At the PBEsol level, substitutional Si on the Hf site in the TiN(001)/m-HfO2(010)/TiN(001) metal–insulator–metal stack (interface 1, m-HfO2 side, 3.1 Å from the electrode's surface plane, site bonded to 7 O, 9.4×10¹³ /cm²) (remark: one site in one model; includes another atom's leaving its site; includes a wider rearrangement of the stack; not checked against measurements) shows a defect formation energy (DFE) at the electrode E_F for Si and Hf(hcp) reservoirs of 1.93 eV.